Computed values

crystal  functional  magnetic moment per atom [μ_B/atom]
manganite (MnO(OH))  r2SCAN+U  0.0